Simulation summary

crystal, system, functional, remark, result
amorphous InGaZnO4, "O atom (neighbours Ga at 1.95 Å (which has 5 O), In at 2.04 Å (6 O), In at 2.13 Å (6 O)), melt-quench model no. 8, without defects, 1 eV smearing, energy calibration from the experimental ZnO peak position", r²SCAN with half a core hole, not checked against measurements; a learned potential made the glass, "σ_peak (O K-edge absorption, 1st of 2 peaks) 0.98 Mb; O K-edge XAS intensity at the top of peak 2 of 2 (as a cross section) 1.10 Mb"
the reaction MoO2I2* + B* → MoO2I* + BI* on Mo(110), -, RPBE//rev-vdW-DF2, -, activation barrier from reactants adsorbed at infinite separation 1.04 eV
bare TiN(100), "reaction HfCp2Me2 → Hf(C5H5)2Me* + Me* (HfCp2Me2 = bis(cyclopentadienyl)dimethylhafnium), 1.16 nm² cell", rev-vdW-DF2//r²SCAN+rVV10, not checked against measurements, adsorbed-product state energy with respect to the isolated reactants 0.01 eV
OH-terminated amorphous SiO2 (4.1 OH nm⁻²), "reaction [C5H9O2]* + Hf(NMe2)4 → NMe2* + [C5H9O2]Hf(NMe2)3 (Hf(NMe2)4 = tetrakis(dimethylamido)hafnium) at a full inhibitor layer of pivalic acid (bound by tBuCOOH + OH* → C5H9O2* + H2O; 2.8 per nm²), less one molecule per cell,, supercell area 1.45 nm², p_gas = 10 Pa", transition-state theory on rev-vdW-DF2//r²SCAN+rVV10, not checked against measurements; an unconfirmed saddle; one patch of a glass that a learned potential made; the slab has a lower form; with estimated vibrations, "log10 of the first-order rate constant for reaction of the adsorbed species, in s⁻¹, at 250 °C -3.7"
bare m-HfO2(-111) surface, "surface Hf atom (bonded to 6 O, and to O of the adsorbate; 1.1 Å below the adsorbate-free surface's top heavy atom) beside intact adsorbed N2O, coverage = 0.76/nm2", HSE06 ΔSCF on r²SCAN+rVV10 geometries, "its lab check passed, but had no case like this; its calibration, in a metal, may not carry over; less sure for a transition metal in a compound", "Hf 4f7/2 BE (vs. E_vac of the adsorbate-free surface, one-point calibration to experiment) 21.87 eV"
gas-phase reaction SrCp2 → SrCp + Cp, -, PBE0-D3(BJ), not checked against measurements, "bond dissociation enthalpy at 298 K 364.1 kJ mol⁻¹; entropy of reaction, ΔS_rxn (T = 298 K, P = 1 bar) 173 J/(mol K)"
fcc Cu(111) with one substitutional Sn atom per cell in its top layer, surface unit cell of area 89 Å², LAK + Boltzmann transport, the same calculation in r2SCAN missed its lab check, "surface diffuseness 1 − p (0 = fully specular) 0.459; thickness-normalised excess resistivity Δρ·d for one surface of a thick film 5.39 μΩ cm nm; diffuse surface scattering cross section per defect 22.7 Å²; surface-defect resistivity increase times thickness, referred to the clean surface, per 1 nm⁻² of defects 2.66 μΩ cm nm"
clean Ru(0001), "reaction [C2H5O]* + MoCl5 → Cl* + [C2H5O]MoCl4 at a full inhibitor layer of ethanol (bound by EtOH → C2H5O* + ½ H2; 5.7 per nm²), supercell area of 1.57 nm²", r²SCAN+rVV10, not checked against measurements; the separated products may be too high, "ΔE, separated reactants → separated products -0.60 eV"